Computed values

wurtzite-kesterite silver zinc tin sulfide; r2SCAN; volume: 23.0 Å³ per atom
ordered Hf0.5Zr0.5O2 [#65], under 12 GPa; PBEsol; volume: 11.9 Å³ per atom